Simulation summary

Q: What does rev-vdW-DF2 on r²SCAN+rVV10 geometries give for one Ar atom in amorphous Al2O3 (at one cell's bottleneck, in a ring of 6 Al and 6 O atoms, centred 1.42 Å from the nearest atom of the undisturbed glass, closest contact Ar to Al 2.45 Å) (remark: not checked against measurements; a learned potential made the glass; bonds of the glass change; counted from a lower form of the glass)?
A: The diffusion energy barrier ΔE_diff (top of the easiest pathway through the glass, with the lowest-energy site as zero) is 3.16 eV.

Task: estimate the TASK result for amorphous indium zinc oxide with In:Zn = 5:1 (remark: a learned potential made the glass; not checked against measurements).
Answer: mean conduction-band effective mass 0.243 m0

Task: estimate the PBE0-D3(BJ)/SMD//B3LYP-D4 result for the aqueous cleavage of the Sb-O bond of Sb(OH)2-OSb(OH)2 (a cluster model of the native oxide of a III-V compound of Sb) by HF with H3O⁺ (reactants plus 3 explicit H2O, preformed etchant complex conc. 1 M, associative mechanism) (remark: this method missed its lab check; rough, as its top isn't a saddle).
Answer: Gibbs free energy barrier at 25 °C (largest rise from the reactants or any preceding minimum) 18.5 kJ/mol and decadic logarithm of the Eyring–Polanyi rate per bond in s⁻¹ at 25 °C with the pre-formed etchant complex at 1 mol dm⁻³ 9.6

Q: What does r²SCAN+rVV10 give for LaCp3 adsorbed on α-cristobalite SiO2(101) with 4.9 single silanols per nm² (non-dissociative adsorption, θ = 0.61 nm⁻²)?
A: The energy cost of deforming the surface to its adsorbed geometry is 0.21 eV, the adsorbate preparation energy is 0.08 eV, the interaction energy of the deformed adsorbate and surface is -1.88 eV and the non-local dispersion part of the adsorption energy is -0.59 eV.

Q: What does GGA-PBEsol give for antipolar o-HfO2 (Pbca) with 3.12% Ba cation substitution compensated by 1.56% vacancies on the O sublattice (film constrained in plane to the (001) net of the polar phase, biaxially strained by +2%, own lowest-energy orientation, alloy modeled by one Hf31BaO63 SQS) (remark: not checked against measurements)?
A: The energy difference from the polar Pca2_1 film, E − E_film(Pca2_1) is -30.6 meV per formula unit.

Task: estimate the r²SCAN ΔSCF on r²SCAN+rVV10 geometries result for a Si atom (bonded to C and 3 Cl, and to O of the surface) of intact adsorbed Si(nPr)Cl3 on hydroxylated (-111) surface of monoclinic HfO2 with 2.3 terminal and 2.3 bridging OH groups per nm² (at a coverage of 0.76/nm²) (remark: not checked against measurements; at best metastable, as a reacted form is lower).
Answer: core-level Si 2p3/2 binding-energy shift (relative to Si bonded to C and 3 Cl in gaseous Si(nPr)Cl3) -0.91 eV, initial-state part of the Si 2p3/2 shift (relative to Si bonded to C and 3 Cl in gaseous Si(nPr)Cl3) 0.23 eV and final-state (screening) part of the Si 2p3/2 shift (relative to Si bonded to C and 3 Cl in gaseous Si(nPr)Cl3) -1.14 eV

Q: What does LC-ωPBE-D3(BJ)/SMD//B3LYP-D4 give for the aqueous cleavage of the Si-O bond of Si(CH2SiH3)(OH)2-OSiH3 (a cluster model of a low-k film or a silane's monolayer) by HF with H3O⁺ (3 further explicit waters, etchant at 1 mol/L, its parts already together, associative path) (remark: this method missed its lab check)?
A: The G_rel of the 4th intermediate (adduct, 25 °C, separated reactants as reference) is 47.5 kJ/mol and the product-complex free energy at 25 °C, referenced to the free reactants is 14.6 kJ/mol.

Q: What does PBEsol + SOC + Landauer transport give for the Σ17 (530)[001] symmetric tilt grain boundary in bcc Ta (remark: the same calculation in r2SCAN missed its lab check)?
A: The Sharvin-corrected specific resistance is 0.624 fΩ m², the mean electron reflection probability is 52.4 % and the G/A (Landauer) is 0.8408 ×10¹⁵ S/m².

Task: estimate the HSE result for Ge on In's site in free-standing monolayer InSe (remark: such values missed their lab check).
Answer: (1+/0) thermodynamic transition level above the valence band edge 1.68 eV, (1+/0) thermodynamic transition level below the conduction band edge 0.59 eV, (+1/0) charge transition level relative to the vacuum level -4.76 eV, (0/1-) thermodynamic transition level above the valence band edge 2.12 eV, (0/1-) thermodynamic transition level below the conduction band edge 0.15 eV and (0/-1) charge transition level relative to the vacuum level -4.32 eV

Q: What does PBE0-D3(BJ)/SMD//B3LYP-D4 give for the aqueous reaction of HF with Si(NH2)2F–NHSiH3 (a molecular model of silicon nitride) to cleave the Si–N linkage (microsolvated by 2 extra waters, 1 mol/L etchant, associative route) (remark: this method missed its lab check; probably overstates the barrier, as another protonated group would leave first; ωB97M-V's Si-N barriers are far below those from measured etch rates)?
A: The Gibbs free energy barrier at 25 °C (largest rise from the reactants or any preceding minimum) is 57.2 kJ/mol and the log10 k (Eyring, per bond, k in s⁻¹, 25 °C, 1 M etchant) is 2.8.

Task: estimate the HSE result for interstitial fluorine near the interface between amorphous HfO2 and the underlying amorphous InGa3Zn2O8 (interface 1, 0.1 Å inside the a-HfO2, the +1 charge state binding to 1 Hf and 1 Zn, the -1 state to 2 Hf and 1 Zn) (remark: one site in one model; this method missed its lab check).
Answer: (0/-1) charge transition level above the VBM of amorphous HfO2 0.71 eV and (0/-1) charge transition level below the CBM of amorphous HfO2 4.85 eV

Q: What does r²SCAN ΔSCF give for an In atom (neighbours O at 2.05, 2.06, 2.08 and 2.08 Å; nearest metal Zn at 3.00 Å; 2.4 Å from the defect) at an O vacancy (charge +2; the missing O was bonded to 1 In and 2 Zn; nearest metals Zn at 1.9 Å, Zn at 2.3 Å, In at 2.4 Å, Zn at 3.3 Å and In at 3.3 Å) in amorphous InGaZnO4 generated with a cooling rate of 270 K/ps (remark: not checked against measurements; a learned potential made the glass; without the cell's charged background, about 0.2 eV higher per unit of positive charge)?
A: The ΔEB(In 3d) with respect to the pristine-film In average is 0.79 eV.